Simulation summary

Within PBE, the (11-20) surface of hexagonal WC (P-6m2) (10.2 Å film) is found to have a mean distance to the nearest neighbour of 2.149 Å, a distance between the film's outermost nuclei of 8.565 Å and a shortest distance between two atoms of 2.045 Å.

Measurements on Sc2O3 (Ia-3) find a band gap of 6.0 eV (approximate). Within PBE, Sc2O3 (R-3c) is found to have a calculated smallest direct gap of 4.289 eV.

Within HSE06@PBE, GeSiO4 (P-421m) is found to have a calculated widest gap near the Fermi level of 4.951 eV and a calculated gap between filled and empty levels of 4.951 eV.

A neutral Ga-on-Al antisite (site 2 of 4) in Al4GaN5 (R3m) (40-atom cell, from the pure elements) was studied in MACE-MPA-0 (machine-learned potential), where its formation energy equals 1.9 eV.

In2Si25C27 (Imm2) (close dopant pair) was studied in PBEsol, where its interaction energy of the pair (negative for attraction) equals -0.336 eV.

A (010) slab of Ta2Mo2AsP3 (Cm) (5.0 Å slab) was studied in PBEsol, where its surface energy equals 2.7 J/m2.

MoTiSe2Te2 (P3m1) was studied in rev-vdW-DF2, where its density of states within about 0.4 eV of the Fermi level equals 0.444 states/eV per atom.

In experiments on bulk GeBi2Te4 (R-3m), the band gap is 0.18 eV. An isolated sheet of GeBi2Te4 (R-3m) (2 monolayers) was studied in LDA, where its calculated band gap equals 0.6 eV.

Cd2Hg2SeTe3 (R3m) was studied in PBE+D3(BJ) (remark: doubtful: it includes the strain energy of another functional's geometry), where its formation energy equals -0.2 eV/atom.

A (001) slab of NiSi (Pmmn) (14.0 Å slab) was studied in PBEsol, where its surface energy equals 2.2 J/m2.

The neutral point defect V_Al (site 1 of 3) in GaAlN2 (Cm) (relative to the pure elements, supercell of 36 atoms) was studied in PBE, where its formation energy equals 8.9 eV.

A (001) slab of orthorhombic BaI2 (Pnma) (15.9 Å slab) was studied in PBEsol, where its mean distance to the nearest neighbour equals 3.423 Å, its distance between the film's outermost nuclei equals 16.88 Å and its shortest distance between two atoms equals 3.416 Å.

HfZrTaVTe8 (P2/m) was studied in PET-OMat-S (machine-learned potential) (remark: doubtful: it includes the strain energy of another functional's geometry), where its formation energy equals -0.6 eV/atom.

As measured, HfO2 (phase not stated) has a density of 10.108 g/cm³ (X-ray diffraction). rutile HfO2 (P42/mnm) was studied in PBE, where its lattice constant a equals 4.881 Å, its lattice constant c equals 3.238 Å, its density equals 9.064 g/cm³, its mean distance to the nearest neighbour equals 2.104 Å and its shortest distance between two atoms equals 2.104 Å.

W4S3Se4Te (Cm) was studied in r²SCAN+D3(BJ), where its mean distance from W to its 6 nearest neighbours equals 2.508 Å.

Experiment gives In2O3 (Ia-3) an electron affinity of 4.5 eV. Within revPBE, the (0001) surface of corundum-type In2O3 (R-3c) (7.4 Å film) is found to have an electron affinity of 4.6 eV.

A (11-20) slab of CoNiSi4 (R-3m) (5.7 Å slab) was studied in PBEsol, where its mean distance to the nearest neighbour equals 2.290 Å, its distance between the film's outermost nuclei equals 3.814 Å and its shortest distance between two atoms equals 2.272 Å.

Within HSE06, a thin (010)-oriented layer of HfZrO4 (approximately 7 Å in thickness, {100}-oriented with respect to the parent tetragonal axes) is found to have a calculated band gap of 5.1 eV.

CdBiS2Cl (Pnma) was studied in SevenNet-0 (machine-learned potential), where its formation energy equals -0.7 eV/atom.

The neutral point defect Pb_Cd in PbCdTe2 (R-3m) (28-site supercell) was studied in LDA, where its density of states within about 0.4 eV of the Fermi level equals 0.170 states/eV per atom.

Within TPSS, a (11-20) slab of wurtzite AlSb (8.8 Å slab) (remark: doubtful: it includes the strain energy of another functional's geometry) is found to have a surface energy of 0.5 J/m2.

Within PBE, InGaS3 (R32) is found to have a lattice constant a of 6.451 Å, a lattice constant c of 17.30 Å, a density of 4.486 g/cm³, a mean distance to the nearest neighbour of 2.508 Å and a shortest distance between two atoms of 2.455 Å.

The point defect P_Se in 1T-TaSe2 (-2.25% equibiaxial strain parallel to (0001), P doping level 25%) was studied in WC, where its density of states within about 0.4 eV of the Fermi level equals 0.438 states/eV per atom.

Within PBEsol, Ta2C (R-3m) is found to have a density of states within about 0.2 eV of the Fermi level of 0.609 states/eV per atom and a mean Fermi velocity of 3.842 10⁵ m/s.